Computed values

r²SCAN predicts that Ba5Si8O21 [C2/c, No. 15] has an energy above hull (E_hull) of 4 meV/atom, a cohesion energy of 6.34 eV/atom and a density ρ of 3.88 g/cm3. In experiments on Ba5Si8O21 (C2/c), the density is 3.93 g/cm³ (Eu-doped).
r2SCAN+rVV10 predicts that HgCdSe2 [Cm] has an energy above hull (E_hull) of 17 meV/atom, a cohesion energy of 2.34 eV/atom, a density ρ of 6.81 g/cm3 and an E_form (SOC) of -0.479 eV/atom.